Calculated properties

The reaction Al(hfac)* + 2 F* → Al vacancy + AlF2(hfac)(g) at a top Al atom (originally bonded to 5 F) on α-AlF3(11-20) (1.39 nm² cell) was studied in rev-vdW-DF2//r2SCAN+rVV10 (remark: not checked against measurements), where its etch product desorption energy equals 3.72 eV. Within rev-vdW-DF2//r2SCAN+rVV10, the reaction AlCl3* → Al vacancy + AlCl3(g) at a top Al atom (originally bonded to 3 O and 3 F) on fluorinated α-Al2O3(0001) with 15.3×10¹⁴ F/cm² (surface unit cell of 1.37 nm²) (remark: not checked against measurements; a state may be metastable) is found to have an etch product desorption energy of 1.00 eV.